Simulation summary

Compound, Symmetry, System, Method, Remark, Result
rutile TiO2, P42/mnm, "Os on Ti's site, net spin 1 μB at charge +3 and 2 μB at charge +2", HISS, "depends on the cell's size; the host also self-traps holes; such barriers missed their lab check, and real ones can be far lower", "classical hole capture barrier at charge +2 from the configuration coordinate diagram 0.05 eV; activation barrier for capture of a hole at charge +2, Marcus model 0.05 eV"
"SiO2(101) (α-cristobalite, 4.9 single silanols/nm²)", -, "band of the Si-O stretch of OH bonded to Si (mixed with the bend of OH bonded to Si; the lower in wavenumber of 2 such; 2 modes per cell) at the reacting site after the step O-H* + SiMe3(OEt) → O-SiMe2(OEt)* + CH4, in-plane cell area of 1.6 nm²", rev-vdW-DF2, the product may have lower forms, average bond length for the stretching mode 1.638 angstrom
reaction Sc(Me-amd)Cp2* → Sc(CH3NC(CH3)NCH2)Cp2* + H* on Al/Sc-terminated Al3Sc(111) precovered with 2.0 (Cp) per nm², -, "2.03 nm² cell, Me-amd: N,N'-dimethylacetamidinate", RPBE//rev-vdW-DF2, any barrier to entering the layer is left out, TS energy vs. gas-phase reactant 1.84 eV
reaction AlCpI2* → AlI2* + (Cp)* on Al-terminated Ni2Al3(10-11), -, -, harmonic transition-state theory on rev-vdW-DF2, "this method missed its lab check on barriers; an adsorbate's ring lies on the surface, and has nearly left its metal", log10 kf(200 °C) in s⁻¹ 7.3; log10 kf(300 °C) in s⁻¹ 8.3; log10 kf(400 °C) in s⁻¹ 9.0
bimolecular surface reaction of Al(CH3)3Cl and NiCl adsorbates to Al(CH3)2Cl and Ni(CH3)Cl adsorbates on the (111) face of nickel, -, -, harmonic transition-state theory on RPBE//rev-vdW-DF2, "a bond is so stretched that an adsorbate may be little more than its pieces; the path may rise further; the path may not begin at the reactant's pose; only an estimate, as no saddle converged", "log10 of the forward rate constant in s⁻¹ at 200 °C, per site at unit coverages 8.8; log10 of the forward rate constant in s⁻¹ at 300 °C, per site at unit coverages 9.4; log10 of the forward rate constant in s⁻¹ at 400 °C, per site at unit coverages 9.8"
β-Si3N4(0001) slab covered with 6.0 F/nm² and 6.0 NH/nm², -, "etch step (*N)SiF3 + HF(g) + H2O(g) → *NH + H2O(g) + SiF4(g) (HF breaking the last Si-N back bond, with H2O as the proton's relay; once the site has reacted with 2 HF), simulation cell of 1.50 nm²", HSE06-D3(BJ)//r²SCAN+rVV10, not checked against measurements, "co-adsorption energy of the two reactant molecules (negative if bound) -0.96 eV; net energy change from isolated reactants to isolated products -0.72 eV; reaction energy ΔEr (free reactants to adsorbed products, desorption excluded) -1.45 eV; total desorption energy of the two gaseous products 0.73 eV"
otherwise pristine GaAs(001)-(2×4)β2, -, "reaction AsH3(g) + CH3* → AsH2* + CH4(g) (exchange with a surface group; the molecule's H atom bonds to the surface group's C atom, and the rest of the molecule stays on the surface) at a surface Ga atom at the trench's edge, H on an adjacent As, 2.55 nm² surface cell", ωB97M-V//r²SCAN+rVV10, not checked against measurements, "E(separated products) − E(separated reactants) -0.32 eV; reaction energy at the most stable site found, from separated reactants to separated products -0.90 eV; E(adsorbed products) − E(separated reactants), before desorption -0.60 eV"
Ni3Si, "Pm-3m, cubic", Ca_Si center, optB86b-vdW on r²SCAN geometries, not checked against measurements, "defect formation energy of dissolved Ca, chemical potentials fixed by bulk Ca and bulk Si 2.86 eV"